First-principles data

Compound, Case, Functional, Remark, Result
clean TiN(100) surface, "reaction Mo(CO)6 → Mo(CO)5* + CO* at a full inhibitor layer of pyridine (bound by pyridine → C5H4N* + ½ H2; 4.5 per nm²), less one molecule per cell,, A = 1.78 nm² per cell", optB88-vdW//r2SCAN+rVV10, not checked against measurements, "transition-state energy (relative to the separated reactants) 0.51 eV; shift of the transition-state energy by the inhibitor (inhibited less uninhibited surface, each at its best site) 1.33 eV; reaction energy (from the separated reactants to the adsorbed products) -0.32 eV"
OH-terminated amorphous SiO₂ (4.1 OH nm⁻²), "Si(NCO)4 adsorbed on a full inhibitor layer of (dimethylamino)trimethylsilane (bound by SiMe3(NMe2) + H* → SiC3H9* + C2H7N; 2.8 per nm²), A = 1.45 nm² per cell", ωB97M-V//r2SCAN+rVV10, not checked against measurements; one patch of a glass that a learned potential made; the slab has a lower form, molecular adsorption energy (negative if bound) -0.87 eV
clean W(110) surface, "reaction C2H5S* → C2H5* + S* at a full inhibitor layer of diethyl sulfide (bound by Et2S → C2H5S* + C2H5*; 2.7 per nm²), A = 1.48 nm² per cell", transition-state theory on r2SCAN+rVV10, this method missed its lab check on layers' densities and losses; the products may lie far above their lowest places; with estimated vibrations, log10 of the reverse rate constant in s⁻¹ (250 °C) 2.0
adsorbate-free amorphous HfO₂, "HfCl4 adsorbed on a full inhibitor layer of aniline (bound by aniline → C6H6N* + H*; 1.7 per nm²), A = 1.19 nm² per cell", HSE06-D3(BJ)//r2SCAN+rVV10, not checked against measurements; one patch of a glass that a learned potential made, molecular adsorption energy (negative if bound) -2.65 eV
clean Ru(101̄0) surface, "reaction [C5H14NSi]* + HfCl4 → Cl* + [C5H14NSi]HfCl3* at a full inhibitor layer of (dimethylamino)trimethylsilane (bound by SiMe3(NMe2) → SiC5H14N* + ½ H2; 2.2 per nm²), A = 0.92 nm² per cell", r2SCAN+rVV10, "not checked against measurements; a product has no bond to the surface, and might desorb; its electronic state is in doubt; r2SCAN+rVV10's magnetism here may be an artefact", reaction energy (from the separated reactants to the adsorbed products) -0.47 eV
clean Cu(111) surface, "reaction Ru(tmm)(CO)3 → Ru(tmm)(CO)2* + CO* (Ru(tmm)(CO)3 = tricarbonyl(trimethylenemethane)ruthenium) at a full inhibitor layer of imidazole (bound by imidazole → C3H3N2* + ½ H2; 6.1 per nm²), A = 1.48 nm² per cell", optB88-vdW//r2SCAN+rVV10, "not checked against measurements; a higher saddle may lie on the way; a surface atom is drawn up, over an unknown barrier; from a constrained structure, not a true saddle", "transition-state energy (relative to the separated reactants) 1.96 eV; activation barrier (from the adsorbed state) 2.52 eV; shift of the transition-state energy by the inhibitor (inhibited less uninhibited surface, each at its best site) 2.00 eV"